| Compound | Symmetry | System | Theory | Result |
|---|---|---|---|---|
| K₇Cu₆Au₂₂ | C2/m | - | r2SCAN meta-GGA | average volume per atom 21.1 A^3/atom |
| HfTiMoO₇ | P2₁/m | - | r2SCAN+rVV10 | net magnetic moment μ 0.00 μB per atom |
| TlLuO₂ | R3̄m | - | r2SCAN+rVV10 | ρ 10.76 g/cm3; decomposition energy ΔE_d (compound minus competing phases) 91 meV atom⁻¹; cohesive energy 5.77 eV atom⁻¹ |
| Li2TeO4 | P4122 | - | r2SCAN+rVV10 | DOS effective mass of electrons m_de 0.62 mₑ; hole density-of-states effective mass 10.44 mₑ; minimum interband spacing to the next-higher band over near-edge electron states 0.97 eV; lightest principal electron mass 0.64 mₑ; largest principal value of the conduction-band effective mass tensor 0.65 mₑ; absolute CBM offset between spin channels 0.00 eV |
| MgTi₈O₆ | P2/m | point defect Heᵢ | r2SCAN meta-GGA | single-atom helium binding energy in the host -0.69 eV; relaxation volume of one He interstitial 3.3 Å^3; change in total magnetic moment of the cell on adding one He atom 0.00 Bohr magnetons |
| NbFeSn | F4̄3m | - | r2SCAN meta-GGA | net magnetic moment μ 0.33 μB per atom |
| LuRu₂Si₂ (001) | I4/mmm | - | r2SCAN meta-GGA | electron work function 2.69 eV |
| YTh2C6 | C2/c | - | r2SCAN meta-GGA | ρ 7.58 g/cm3; decomposition energy ΔE_d (compound minus competing phases) 34 meV atom⁻¹; cohesive energy 7.22 eV atom⁻¹; DOS(E_F) 0.30 per eV per atom |